InGaZnO$_4$ (IGZO) in P2/m, monoclinic, tungsten substitutional on indium (W$_\text{In}$), Ga and Zn ordered in rows, charge +2, spin 1/2, on the In site with 6 O at a mean 2.19 Å, about Ci symmetry, nucleus: Zn with 4 O at 1.96 to 2.06 Å, 3.58 Å from the atom with the most spin, mean of 2 alike by PBEsol on HSE06 geometries (remark: sensitive to the k-mesh) => eQV_zz/h (⁶⁷Zn) 9.30 MHz, Voronoi spin population of the atom 0.002 electrons
zincite (zinc(II) oxide), chromium substitutional on zinc (Cr$_\text{Zn}$), charge +1, spin 3/2, about Cs symmetry, nucleus: Zn with 4 O at 1.95 to 2.03 Å, 3.29 Å from the atom with the most spin, mean of 2 alike by PBEsol on HSE06 geometries => eQV_zz/h (⁶⁷Zn) 11.9 MHz, Voronoi spin population of the atom 0.007 electrons
α-Al2O3 in R-3c, C on O's site next to Zn on Al's site, charge 0, spin 1/2, about C1 symmetry, nucleus: Zn with 4 O at 1.93 to 2.11 Å, part of the defect, 2.46 Å from the atom with the most spin by DD-PBE0 on HSE06 geometries (remark: this charge is never the stable one) => eQV_zz/h (⁶⁷Zn) 19.5 MHz, Voronoi spin population of the atom 0.032 electrons